| Compound | System | Theory | Remark | Ga 2p BE shift vs. mean Ga BE of the defect-free film [eV] |
|---|---|---|---|---|
| amorphous InGaZnO4 cooled from the melt at 3 K/ps | Ga atom (neighbours O at 1.82, 1.85, 1.85 and 1.88 Å; nearest metal Zn at 2.85 Å), defect-free, melt-quenched sample 5 | LAK ΔSCF on r2SCAN geometries | not checked against measurements; a learned potential made the glass | -0.02 |